Simulation summary

zirconium titanium nitride ZrTiN in #31 by RPBE -> near-Fermi-level density of states (DOS, window half-width ≈ 0.2 eV) 0.507 states/eV per atom